Simulation summary

According to r²SCAN + T-matrix and Boltzmann transport, F on O's site in ZnInGaO4 (R3m) (ordered model, (1 Ga + 3 Zn)-coordinated O site, charge +1, no free-carrier scattering, 1e20 defects/cm³) (remark: this method missed its lab check on dopants that give free carriers; the real, disordered material conducts heat much less well) has an average defect scattering rate of 1.5 THz phonons from mass contrast alone of 0.00096 ns⁻¹.

At the r²SCAN + T-matrix and Boltzmann transport level, Zn on In's site in bixbyite In2O3 (Ia-3) (C2-symmetric In site, charge +3, 2 unpaired electrons, no free-carrier scattering, 1e20 defects/cm³) (remark: this method missed its lab check on dopants that give free carriers; leaves out scattering by the defect's spin or reorientation; rough, as an atom is too loosely held to be harmonic; sensitive to a small gap between the defect's levels) shows an average defect scattering rate of 0.5 THz phonons from mass contrast alone of 0.0029 ns⁻¹, an average defect scattering rate of 1 THz phonons from mass contrast alone of 0.044 ns⁻¹, an average defect scattering rate of 1.5 THz phonons from mass contrast alone of 0.22 ns⁻¹, an average defect scattering rate of 2 THz phonons from mass contrast alone of 0.72 ns⁻¹, an average defect scattering rate of 3 THz phonons from mass contrast alone of 4.2 ns⁻¹ and an average defect scattering rate of 4 THz phonons from mass contrast alone of 17 ns⁻¹.